First-principles data

## monoclinic W3Mo2O15 (Cc, No. 9)
HSE results
theoretical band-gap energy: 3.58 eV

## orthorhombic BaV2O5(SeO3) (Pnma, No. 62)
r²SCAN results
heat of formation: -2.33 eV per atom

## Cu3Au-type HfPt3
r²SCAN results
G: 119 GPa
Young's modulus of elasticity: 309 GPa

## rhombohedral NaLaO2 (R-3m, No. 166)
r²SCAN results
total magnetic moment per atom: 0.00 μB/atom

## monoclinic Cs2Ag3Cu3Ge8Si6S24 (P2, No. 3)
r2SCAN+rVV10 results
crystallographic density Dx: 3.82 g/cc
E_hull (compound itself excluded from the hull): -8 meV/atom
energy of cohesion: 4.07 eV per atom

## monoclinic Co2Fe3(BO3)5 (C2/c, No. 15)
r2SCAN+U results
largest atom-resolved magnetic moment: 4.05 Bohr magnetons
saturation magnetic polarisation Js: 0.00 T
min(E_non-FM) − EFM: -107 meV per magnetic atom

## orthorhombic IrAs2 (Fdd2, No. 43), (110)-oriented surface
r²SCAN results
E_surf: 1.62 J m-2

## rhombohedral KCuSc2S4 (R3m, No. 160)
r2SCAN+rVV10 results
total magnetic moment per atom: 0.00 μB/atom